DFT results

| formula | space group | method | result |
|---|---|---|---|
| (NH4)2H2P2O6 | Pccn | r²SCAN+rVV10 | electron density of states mass 1.0 m_e; effective density of conduction states at 300 K 2.7e+19 per cm³; distance to the next conduction band 0.49 eV; hole mass 5.1 m_e; hole density of states mass 8.3 m_e; effective density of valence states at 300 K 6e+20 per cm³ |
| dicalcium ferrite | Fmmm | r²SCAN+U | electron density of states mass 3.4 m_e; effective density of conduction states at 300 K 1.6e+20 per cm³; distance to the next conduction band of its spin 0.00 eV; hole mass 0.77 m_e; hole density of states mass 2.9 m_e; effective density of valence states at 300 K 1.3e+20 per cm³ |
| MnAlPa2O8 | C2/m | DFT (r2SCAN) | electron density of states mass 5.4 m_e; effective density of conduction states at 300 K 3.1e+20 per cm³; distance to the next conduction band of its spin 0.75 eV; hole mass 1.4 m_e; hole density of states mass 2.5 m_e; effective density of valence states at 300 K 1e+20 per cm³ |
| Na4RuN3 | Cc | DFT (r2SCAN) | electron density of states mass 11 m_e; effective density of conduction states at 300 K 9.3e+20 per cm³; distance to the next conduction band of its spin 0.20 eV; hole mass 17 m_e; hole density of states mass 13 m_e; effective density of valence states at 300 K 1.2e+21 per cm³ |